Simulation summary

According to PBEsol+SOC, CrMn2Si(110) surface (Fm-3m) (3.9 Å thick) (remark: doubtful) has a density of states within about 0.2 eV of the Fermi energy of 0.835 states/eV per atom, a highest spin magnetic moment among all atomic sites of 1.801 Bohr magnetons and a largest magnitude of the atomic orbital moment μL of 0.016 Bohr magnetons.